When tetragonal CuGa3P2Se2 [No. 115] is calculated with HSE06+SOC, the S_undoped(900 K) is -560 μV/K.
We ran r2SCAN+SOC on In2Te5 [I4/m] (remark: The undoped crystal's own electrons and holes change the coefficient by 10 μV/K or more up to 10¹⁸ per cm³ at 900 K, and the second set's often at heavier doping and lower temperature too. Those values hang on the gap, and on giving electrons and holes the same relaxation time. r2SCAN usually makes a gap too narrow. HSE06 gives these bands a gap of 1.45 eV) and found that its S_undoped(600 K) is -290 μV/K and its S_undoped(900 K) is -247 μV/K.
When tetragonal CuGa2AsTe2 [No. 119] is calculated with HSE06+SOC, the S_undoped(600 K) is -419 μV/K and the S_undoped(900 K) is -292 μV/K.
We ran HSE06+SOC on Pt3Ge [I4/mcm] and found that its S_undoped(300 K) is 50 μV/K, its S_undoped(600 K) is 37 μV/K and its S_undoped(900 K) is 23 μV/K.
When tetragonal Nb2Rh2InSb [No. 122] is calculated with r2SCAN+SOC (remark: The undoped crystal's own electrons and holes change the coefficient by 10 μV/K or more up to 10¹⁸ per cm³ at 600 K and up to 10¹⁹ at 900 K, and the second set's often at heavier doping and lower temperature too. Those values hang on the gap, and on giving electrons and holes the same relaxation time. HSE06 gives these bands a gap of 0.82 eV), the S_undoped(300 K) is -89 μV/K, the S_undoped(600 K) is -50 μV/K and the S_undoped(900 K) is -35 μV/K.
We ran HSE06+SOC on monoclinic Ag2ZnIn2S5 [No. 8] and found that its S_undoped(900 K) is -459 μV/K.
When cubic TiRuIrGa [No. 216] is calculated with HSE06+SOC, the S_undoped(300 K) is 288 μV/K, the S_undoped(600 K) is 158 μV/K and the S_undoped(900 K) is 133 μV/K.
We ran r2SCAN+SOC on Sb3SeS3 [P-1] (remark: The undoped crystal's own electrons and holes change the coefficient by 10 μV/K or more up to 10²¹ per cm³ at 300 K, up to 10²¹ at 600 K and up to 10²¹ at 900 K, and the second set's often at heavier doping and lower temperature too. Those values, of which some even have their sign reversed, hang on the overlap, and on giving electrons and holes the same relaxation time. r2SCAN can close a real gap. HSE06 gives these bands no gap) and found that its undoped Seebeck coefficient along the best-conducting direction at room temperature is -4 μV/K, its undoped Seebeck coefficient along the best-conducting direction at 600 K is -8 μV/K, its undoped Seebeck coefficient along the best-conducting direction at 900 K is -11 μV/K, its thermopower S at room temperature (undoped, direction of second-highest electrical conductivity) is 30 μV/K, its thermopower S at 600 K (undoped, direction of second-highest electrical conductivity) is 52 μV/K and its thermopower S at 900 K (undoped, direction of second-highest electrical conductivity) is 64 μV/K.
We ran HSE06+SOC on triclinic Y6PdBr10 [No. 2] and found that its undoped Seebeck coefficient along the best-conducting direction at 600 K is -307 μV/K, its undoped Seebeck coefficient along the best-conducting direction at 900 K is -287 μV/K, its thermopower S at 600 K (undoped, direction of second-highest electrical conductivity) is -263 μV/K, its thermopower S at 900 K (undoped, direction of second-highest electrical conductivity) is -263 μV/K, its thermopower S at 600 K (undoped, direction of third-highest electrical conductivity) is -322 μV/K and its thermopower S at 900 K (undoped, direction of third-highest electrical conductivity) is -284 μV/K.
We ran r2SCAN+SOC on orthorhombic Sr2SnSe3 [No. 71] and found that its S_undoped(900 K) is -307 μV/K.
When anti-K2NiF4-type Sr4P2O is calculated with r2SCAN+SOC, the undoped thermopower at 900 K with ∇T along a is -543 μV/K and the Seebeck coefficient Sc of the undoped material at 900 K is -368 μV/K.
When trigonal BaSr2Sb2 [No. 164] is calculated with HSE06+SOC, the undoped thermopower at 900 K with ∇T along a is -488 μV/K and the Seebeck coefficient Sc of the undoped material at 900 K is -159 μV/K.
When LuAsSe [Pnma] is calculated with r2SCAN+SOC (remark: The undoped crystal's own electrons and holes change the coefficient by 10 μV/K or more up to 10¹⁹ per cm³ at 300 K, up to 10²⁰ at 600 K and up to 10²⁰ at 900 K, and the second set's often at heavier doping and lower temperature too. Those values, of which some even have their sign reversed, hang on the gap, and on giving electrons and holes the same relaxation time. r2SCAN usually makes a gap too narrow), the Seebeck coefficient Sc of the undoped material at room temperature is -19 μV/K, the Seebeck coefficient Sc of the undoped material at 600 K is -72 μV/K and the Seebeck coefficient Sc of the undoped material at 900 K is -109 μV/K.
We ran HSE06+SOC on InTe [R-3m] and found that its S_undoped(600 K) is -66 μV/K and its S_undoped(900 K) is -86 μV/K.
When tetragonal Ba2Sr2As2O [No. 139] is calculated with HSE06+SOC, the S_undoped(600 K) is -155 μV/K and the S_undoped(900 K) is -180 μV/K.
When monoclinic CuAlTe2 [No. 6] is calculated with r2SCAN+SOC (remark: The undoped crystal's own electrons and holes change the coefficient by 10 μV/K or more up to 10¹⁸ per cm³ at 900 K, and the second set's often at heavier doping and lower temperature too. Those values hang on the gap, and on giving electrons and holes the same relaxation time. r2SCAN usually makes a gap too narrow. HSE06 gives these bands a gap of 1.30 eV), the S_undoped(600 K) is -92 μV/K and the S_undoped(900 K) is -112 μV/K.